First-principles data

* Al(CH3)2Cl adsorbed on Al-terminated Al3Ta(110) precovered with 8.6 C per nm², 1.4 nm² cell: rev-vdW-DF2 (remark: the surface itself rearranges; an adsorbed state may be short-lived; it may split as it lands; the layer has a lower arrangement that the search missed; may include a further rebuilding of the surface) nearest-neighbour distance from adsorbate Al to surface Al 2.59 Å, nearest-neighbour C_ads–Al_surf distance 2.10 Å, nearest-neighbour Cl_ads–Al_surf distance 2.38 Å, maximum Al-C bond length within the adsorbate 2.23 Å, d(Al–Cl) in the adsorbate 2.31 Å
* AlH(N(CH3)2)2 adsorbed on Al-terminated D023-ZrAl3(110): rev-vdW-DF2 nearest-neighbour distance from adsorbate Al to surface Al 2.63 Å, nearest-neighbour Al_ads–Zr_surf distance 2.79 Å, nearest-neighbour N_ads–Al_surf distance 2.08 Å, nearest-neighbour H_ads–Al_surf distance 1.78 Å, maximum Al-N bond length within the adsorbate 1.97 Å, d(C–N) in the adsorbate 1.48 Å
* AlH(CH3) adsorbed on Al-terminated Al3Ti(110) precovered with 3.6 N(CH3)2 per nm², 1.4 nm² cell: rev-vdW-DF2 (remark: the layer rearranges into a higher form than its reference, and a lower one may exist) nearest-neighbour distance from adsorbate Al to surface Al 2.64 Å, nearest-neighbour Al_ads–Ti_surf distance 2.75 Å, nearest-neighbour H_ads–Ti_surf distance 1.88 Å, d(Al–C) in the adsorbate 2.00 Å, d(C–H) in the adsorbate 1.10 Å, d(Al–H) in the adsorbate 1.78 Å
* AlH2(CH2CHCH2) adsorbed on Al-terminated Ni2Al3(10-11): rev-vdW-DF2 nearest-neighbour distance from adsorbate Al to surface Al 2.64 Å, nearest-neighbour Al_ads–Ni_surf distance 2.69 Å, nearest-neighbour C_ads–Al_surf distance 2.06 Å, nearest-neighbour H_ads–Al_surf distance 1.73 Å, length of the longest C-C bond within the adsorbed species 1.55 Å, d(Al–C) in the adsorbate 1.98 Å